Computed values

| formula | space group | system | theory | remark | result |
|---|---|---|---|---|---|
| Cr2 O7 Si2 | No. 12 | neutral silicon vacancy (V$_\text{Si}$), 33-site supercell | HSE06 | not the ground state; doubtful | calculated widest gap near the Fermi level 1.336 eV; calculated gap between filled and empty levels 0.594 eV; largest spin moment on one atom 2.874 μB |
| Al5 Fe1 | No. 140 | indium substituting for aluminum (In$_\text{Al}$) (2-fold site), 1/40 substitution | MVS | - | density of states within about 0.4 eV of the Fermi level 0.553 states/eV per atom |
| Co5 Si1(101) slab | No. 123 | 9.9 Å thick film | HSE06 | doubtful: it includes the strain energy of another functional's geometry | surface energy 1.89 J/m² |
| Hf1 S1 Se2 Ta1 Te1 | No. 12 | - | vdW-DF3-opt2 | doubtful: it includes the strain energy of another functional's geometry | formation energy -1.00 eV per atom |
| YRh2Sn | P63/mmc | neutral Sn vacancy, 32-atom cell | PBEsol | - | density of states within about 0.4 eV of the Fermi level 0.766 states/eV per atom |
| Ni3CuS8 | R-3 | neutral S vacancy (next to 3 Ni and 1 S), 24-atom cell, from the pure elements | PBEsol | - | formation energy 1.03 eV |
| Br1 Cl3 Cs4 | No. 221 | neutral cesium vacancy (V$_\text{Cs}$) (next to 2 Br and 4 Cl), 32-atom host supercell, chemical potentials taken from the elemental phases | LDA | doubtful: it includes the strain energy of another functional's geometry | formation energy 5.73 eV |
| Ba1 Ir2 Sn2 | No. 139 | - | PET-OMAD-S (machine-learned potential) | - | formation energy -0.37 eV per atom |
| La3Al3Si | Imm2 | (010) surface, 6.6 Å film | HSE12+SOC | - | work function 3.34 eV |
| SrAu2Sn2 | P21/m | (010) surface, 4.6 Å film | PBEsol | - | surface energy 0.67 J/m² |
| Pb2TaRuO6 | R-3 | (11-20) surface, 11.3 Å film | HSE06 | - | ionization potential 5.36 eV |
| Cr1 Rh1 | No. 123 | cobalt substituting for rhodium (Co$_\text{Rh}$), 1/16 substitution | LAK | - | density of states within about 0.4 eV of the Fermi level 0.904 states/eV per atom |
| Cd1 Mg2 Se4 Zn1 | No. 156 | aluminum substituting for cadmium (Al$_\text{Cd}$), 1/4 substitution | PBEsol+D3 | doubtful: it includes the strain energy of another functional's geometry | substitution energy 0.46 eV |
| Al5 As2 P3 | - | (010)-oriented slab, approx. thickness: 8 Å, orientation: {110} (parent cubic basis), substitution: N for outermost As | PBEsol | - | electron affinity 3.96 eV |
| Bi3 Mn1 P1 Ru1 | No. 6 | - | r2SCAN | not the ground state | density 9.601 g/cm³; mean distance to the nearest neighbour 2.561 Å; lattice constant a 5.961 Å; lattice constant b 3.387 Å; lattice constant c 6.975 Å; β of the conventional cell 91.94 ° |
| C4 Nb5 Ta3 | No. 156 | - | PBEsol | - | density of states within about 0.4 eV of the Fermi level 0.420 states/eV per atom |